Within DFT (r2SCAN), a substitutional antimony impurity at the iridium site in A15 V$_{3}$Ir (space group Pm$\bar{3}$n) (1 in 8) is found to have a density of states within about 0.4 eV of the Fermi level of 0.806 states/eV per atom.

Within DFT-PBEsol, a Ga1 Ge2 Ni2(1 0 0) slab (space group Pmmn) (4.0 Å film) is found to have a surface energy of 1.1 J/m².

A (101) film of Ti3Mo2Zn (about 9 Å thick ({310} on the underlying cubic axes), with Nb for the outermost Ti) was studied in hybrid DFT (HSE06), where its density of states within about 0.2 eV of the Fermi level equals 0.725 states/eV per atom.

Co3 Ir1 Ti2 (space group Pmn2$_{1}$) was studied in DFT (LDA) (remark: doubtful: it includes the strain energy of another functional's geometry), where its energy of mixing from TiIr2 and TiCo2 in the Pnma structure equals -15.14 meV/atom.